Simulation summary

- ordered GaP0.5As0.5 in #156, (0001) in-plane biaxial strain of +3%: PBE0@PBE theoretical smallest direct gap 1.777 eV [lab value: GaP0.5As0.5 (alloy, F-43m): smallest direct gap = 2.04 eV (polycrystal, 1e+17 carriers per cm³, 300 K, electroreflectance)]
- brucite-type H2CdO2: r2SCAN+D4 theoretical smallest direct gap 2.632 eV
- In2AlP3 in #156, (11-20) in-plane biaxial strain of -1%: DFT-LDA theoretical smallest direct gap 0.893 eV
- HfTiS4 in P-3m1: HSE06 hybrid DFT theoretical smallest direct gap 1.157 eV